Computed values

crystal; functional; remark; result
TaN(10-10) [P-62m]/CaSe(100), lattice match 2; r²SCAN+rVV10; this method failed a lab check: work of separation; ideal work of separation 1.66 J m⁻²
PbSe(100)/HfS2(0001); r²SCAN+rVV10; -; "ideal work of separation 0.355 J m⁻²; shortest nearest-neighbor distance across the interface 3.39 Å; interfacial dipole -0.572 eV"
ZnTe(110)/ScNbO4(110); r²SCAN+rVV10; -; "ideal work of separation 0.362 J m⁻²; shortest nearest-neighbor distance across the interface 1.99 Å; interfacial dipole 0.577 eV"
CaF2(111)/InSe(0001) [P6_3/mmc], lattice match 2; r²SCAN+rVV10; -; "ideal work of separation 0.213 J m⁻²; shortest nearest-neighbor distance across the interface 3.00 Å; interfacial dipole -0.0460 eV"
MgS(100)/CaMg2As2(0001); r²SCAN+rVV10; -; "ideal work of separation 0.755 J m⁻²; shortest nearest-neighbor distance across the interface 2.54 Å; interfacial dipole 0.144 eV"
Pm-3m FeRh(110) on 4H SiC(10-10); r²SCAN+rVV10; this method failed a lab check: work of separation; ideal work of separation 3.47 J m⁻²
AlP(110)/K2Se(110); r²SCAN+rVV10; -; "ideal work of separation 0.756 J m⁻²; shortest nearest-neighbor distance across the interface 2.43 Å; interfacial dipole 2.57 eV"
NaF(100)/SrZnO2(100), lattice match 2; r²SCAN+rVV10; -; "ideal work of separation 0.586 J m⁻²; shortest nearest-neighbor distance across the interface 1.98 Å; interfacial dipole -0.237 eV"
Pd(111)/Ti2AlC(0001); r²SCAN+rVV10; -; "ideal work of separation 5.70 J m⁻²; shortest nearest-neighbor distance across the interface 2.38 Å; work function of Pd minus that of Ti2AlC 0.564 eV"
BaGeO3(001)/KTbS2(10-14); r²SCAN+rVV10; -; "ideal work of separation 0.601 J m⁻²; shortest nearest-neighbor distance across the interface 2.24 Å; interfacial dipole -0.929 eV"
LiI(100)/Sr3Sn2O7(100); r²SCAN+rVV10; -; "ideal work of separation 0.926 J m⁻²; shortest nearest-neighbor distance across the interface 1.92 Å; interfacial dipole 2.94 eV"
MgSe(100)/RbTmS2(10-11); r²SCAN+rVV10; -; "ideal work of separation 0.353 J m⁻²; shortest nearest-neighbor distance across the interface 2.53 Å; interfacial dipole 1.66 eV"
BaF2(111)/LaVO4(001); r²SCAN+rVV10; -; "ideal work of separation 0.825 J m⁻²; shortest nearest-neighbor distance across the interface 2.26 Å; interfacial dipole -0.410 eV"
KZnF3(100)/Bi2O2Se(103); r²SCAN+rVV10; -; "ideal work of separation 0.949 J m⁻²; shortest nearest-neighbor distance across the interface 2.02 Å; interfacial dipole 1.03 eV"
LiCl(100)/CaZnF4(001); r²SCAN+rVV10; -; "ideal work of separation 0.907 J m⁻²; shortest nearest-neighbor distance across the interface 1.84 Å; interfacial dipole -0.404 eV"
Fm-3m DyH2(111) on P63mc AlN(0001)A, fit 2; r²SCAN+rVV10; this method failed a lab check: work of separation; ideal work of separation 2.38 J m⁻²